With ωB97M-V/SMD//B3LYP-D4, we obtain for the aqueous-phase peracetic acid oxidation of the Ge-Si bond in a GeH₂F-SiH₃ cluster representing SiGe (3 extra explicit H2O, [etchant] = 1 M, multistep oxidation pathway) (remark: this method missed its lab check) a G(reactant complex) − G(separated reactants) at 25 °C of 21.2 kJ/mol, a Gibbs energy of activation Δ‡G for TS1 measured from the isolated reactants (formation of the Si-O bond, 25 °C) of 87.6 kJ/mol, a relative Gibbs energy of the intermediate (bond unbroken, 25 °C, separated reactants = 0) of 74.9 kJ/mol, a Gibbs energy of the second transition state relative to the separated reactants (Ge-O forms, Ge-Si breaks, O-O breaks and H transfer, 25 °C) of 91.7 kJ/mol and a Gibbs free energy of the product complex relative to the separated reactants at 25 °C of -429.2 kJ/mol. Calculations on the aqueous cleavage of the Si-Sn bond of SiH2(OH)-SnH3 (a cluster model of SiGeSn) by HF2⁻ (3 further explicit waters, etchant at 1 mol/L, associative path) with ωB97M-V/SMD//B3LYP-D4 (remark: this method missed its lab check) yield a G(reactant complex) − G(separated reactants) at 25 °C of 20.8 kJ/mol, a Gibbs free energy at 25 °C of adduct intermediate Int1 referenced to the infinitely separated reactants of 27.2 kJ/mol, a free energy of intermediate 2, with the bond cleaved and a new group on the centre, relative to the isolated reactants at 25 °C of -8.9 kJ/mol, a TS3 free energy relative to the reactants at infinite separation (Si-F bond-forming step with H transfer, T = 25 °C) of 10.1 kJ/mol, a relative free energy ΔG of the bond-cleaved intermediate Int3 bearing a new group on the centre at 25 °C (separated reactants taken as zero) of -8.0 kJ/mol and a Gibbs energy of I4 with respect to the separated reactants at 25 °C, broken-bond species with a new group on the centre of -21.5 kJ/mol. Calculations on Si–O bond cleavage in the low-k organosilicate cluster model Si(CH₃)(OH)₂–OSiH₃ by HF with H₃PO₄ in aqueous solution (associative reaction path, 1 M etchant as a preformed complex, 3 added explicit waters) with PBE0-D3(BJ)/SMD//B3LYP-D4 (remark: this method missed its lab check) yield a G(reactant complex) − G(separated reactants) at 25 °C of 12.8 kJ/mol. Calculations on Ga-N bond breaking by acid hydrolysis (H₃O⁺, aqueous) in the Ga(OH)₂(H₂O)-NH₂ cluster model of GaN (3 additional explicit water molecules, 1 M etchant, hydrolysis) with LC-ωPBE-D3(BJ)/SMD//B3LYP-D4 (remark: this method missed its lab check; includes the metal's uptake of water; the metal may hold too few waters) yield a G(reactant complex) − G(separated reactants) at 25 °C of -9.2 kJ/mol. With r²SCAN-D4/SMD//B3LYP-D4, we obtain for Si-Ge bond breaking by H2O in the water-solvated SiF₃-Ge(GeH₃)₃ cluster model of SiGe (neat H₂O, associative path, 3 added explicit H₂O) (remark: this method missed its lab check) a G(reactant complex) − G(separated reactants) at 25 °C of 23.1 kJ/mol, a free energy of TS1 (Si–O formation with H transfer) relative to the isolated reactants at 25 °C of 52.0 kJ/mol, a Gibbs free energy at 25 °C of adduct intermediate Int1 referenced to the infinitely separated reactants of 9.7 kJ/mol, a relative free energy of TS2 at 25 °C (Si-Ge cleavage, separated reactants taken as zero) of 64.7 kJ/mol, a free energy of intermediate 2, with the bond cleaved and a new group on the centre, relative to the isolated reactants at 25 °C of 39.1 kJ/mol and a Gibbs free energy of the product complex relative to the separated reactants at 25 °C of -63.0 kJ/mol. Calculations on the aqueous cleavage of the Si-O bond of Si(OH)3-OPO(OH)2 (a cluster model of phosphosilicate glass) by OH⁻ with N(CH3)4⁺ (associative reaction path, 1 M etchant as a preformed complex, 3 added explicit waters) with PBE0-D3(BJ)/SMD//B3LYP-D4 (remark: this method missed its lab check) yield a G(reactant complex) − G(separated reactants) at 25 °C of -105.8 kJ/mol, a free energy of TS1 (Si–O formation with H transfer) relative to the isolated reactants at 25 °C of -55.0 kJ/mol, a Gibbs free energy change for forming the intermediate adduct from the separated reactants at 25 °C of -60.7 kJ/mol, a relative free energy of TS2 at 25 °C (Si-O cleavage, separated reactants taken as zero) of -50.0 kJ/mol and a Gibbs free energy of the product complex relative to the separated reactants at 25 °C of -103.8 kJ/mol. Calculations on the aqueous cleavage of the In-N bond of In(OH)F(H2O)-NHIn(OH)2(H2O) (a cluster model of InN) by HF (3 further explicit waters, etchant at 1 mol/L, a path on which the metal first binds the new group) with ωB97M-V/SMD//B3LYP-D4 (remark: this method missed its lab check; includes the metal's uptake of water; the metal may hold too few waters; forms with a further bridge, which can be much lower, were left out) yield a G(reactant complex) − G(separated reactants) at 25 °C of -63.9 kJ/mol, a Gibbs energy of activation Δ‡G for TS1 measured from the isolated reactants (formation of the In-F bond, 25 °C) of -42.9 kJ/mol, an intermediate free energy referenced to the free reactants (bond not yet broken, entering group other than water bonded to the metal, 25 °C) of -74.9 kJ/mol and a Gibbs free energy of the product complex relative to the separated reactants at 25 °C of -79.5 kJ/mol. Calculations on the aqueous cleavage of the In-N bond of In(OH)2(H2O)-NH2 (a cluster model of InN) by HCl (3 further explicit waters, etchant at 1 mol/L, its parts already together, a path on which the metal first binds the new group) with ωB97M-V/C-PCM//B3LYP-D4 (remark: this method missed its lab check; includes the metal's uptake of water; the metal may hold too few waters) yield a G(reactant complex) − G(separated reactants) at 25 °C of -80.4 kJ/mol, a Gibbs energy of activation Δ‡G for TS1 measured from the isolated reactants (formation of the In-Cl bond, 25 °C) of -67.4 kJ/mol, an intermediate free energy referenced to the free reactants (bond not yet broken, entering group other than water bonded to the metal, 25 °C) of -106.2 kJ/mol, a relative free energy of TS2 at 25 °C (In-N cleavage, separated reactants taken as zero) of -53.8 kJ/mol and a Gibbs free energy of the product complex relative to the separated reactants at 25 °C of -82.4 kJ/mol. With LC-ωPBE-D3(BJ)/SMD//B3LYP-D4, we obtain for In-As bond breaking by acid hydrolysis (H₃O⁺, aqueous) in the In(OH)₂(H₂O)-AsH₂ cluster model of InAs (2 additional explicit water molecules, 1 M etchant, hydrolysis) (remark: this method missed its lab check; includes the metal's uptake of water; the metal may hold too few waters) a G(reactant complex) − G(separated reactants) at 25 °C of -46.1 kJ/mol, a Gibbs energy of the first transition state relative to the separated reactants, 3 H transfers, 25 °C of 35.8 kJ/mol, a ΔG of INT relative to isolated reactants at 25 °C (bond uncleaved, no new non-water ligand on the metal) of -15.9 kJ/mol, a relative free energy of TS2 at 25 °C (In-As cleavage, separated reactants taken as zero) of 8.8 kJ/mol and a Gibbs free energy of the product complex relative to the separated reactants at 25 °C of -6.9 kJ/mol. With DLPNO-CCSD(T)/CBS//B3LYP-D4 plus ωB97M-V/SMD solvation, we obtain for the aqueous cleavage of the Ge-Ge bond of GeH2(GeH3)-GeH3 (a cluster model of germanium) by OH⁻ (no further explicit waters, etchant at 1 mol/L, associative path) (remark: this method missed its lab check; with so few waters the separated reactants lie too high, so the etchant seems too reactive) a G(reactant complex) − G(separated reactants) at 25 °C of 19.1 kJ/mol, a Gibbs energy of activation Δ‡G for TS1 measured from the isolated reactants (formation of the Ge-O bond, 25 °C) of 52.6 kJ/mol, a Gibbs free energy at 25 °C of adduct intermediate Int1 referenced to the infinitely separated reactants of 46.2 kJ/mol, a ΔG‡ of TS2 (Ge–Ge scission, 25 °C) measured from the separated reactants of 80.7 kJ/mol, a free energy of intermediate 2, with the bond cleaved and a new group on the centre, relative to the isolated reactants at 25 °C of 30.1 kJ/mol and a TS3 free energy referenced to the free reactants (H transfer, 25 °C) of 72.0 kJ/mol. Calculations on the aqueous oxidation of the Si-Si bond of Si(OH)3-SiF3 (a cluster model of silicon) by peracetic acid (3 further explicit waters, etchant at 1 mol/L, multistep oxidation) with r²SCAN-D4/SMD//B3LYP-D4 (remark: this method missed its lab check) yield a G(reactant complex) − G(separated reactants) at 25 °C of 3.2 kJ/mol, a free energy of TS1 (Si–O formation with H transfer) relative to the isolated reactants at 25 °C of 12.1 kJ/mol, a relative Gibbs energy of the intermediate (bond unbroken, 25 °C, separated reactants = 0) of -6.3 kJ/mol, a free energy of the second transition state (Si–O bond forming, Si–Si and O–O bonds breaking, hydrogen transfer) with respect to the isolated reactants at 25 °C of -15.7 kJ/mol and a Gibbs free energy of the product complex relative to the separated reactants at 25 °C of -570.7 kJ/mol. Calculations on HF/H₃O⁺-mediated cleavage of the Hf–N bond in aqueous solution (oxidised hafnium nitride surface modelled as a HfF₃-NHHf(OH)₃ cluster) (pathway with the new ligand coordinating to the metal first, 3 additional explicit waters, preformed etchant complex at 1 mol/L) with ωB97M-V/SMD//B3LYP-D4 (remark: this method missed its lab check; includes the metal's uptake of water; the metal may hold too few waters; forms with a further bridge, which can be much lower, were left out) yield a G(reactant complex) − G(separated reactants) at 25 °C of -233.4 kJ/mol, a Gibbs energy of activation Δ‡G for TS1 measured from the isolated reactants (formation of the Hf-F bond, 25 °C) of -204.5 kJ/mol, an intermediate free energy referenced to the free reactants (bond not yet broken, entering group other than water bonded to the metal, 25 °C) of -271.5 kJ/mol, a relative free energy of TS2 at 25 °C (Hf-N cleavage, separated reactants taken as zero) of -222.7 kJ/mol and a Gibbs free energy of the product complex relative to the separated reactants at 25 °C of -349.3 kJ/mol.